{"formula": "SSeTi", "sg": "R3m, no. 160", "case": "SL with (m, n) = (2, 2)", "xc": "r2SCAN+rVV10", "average DOS within approximately ±0.4 eV of the Fermi level [states/eV per atom]": 0.279}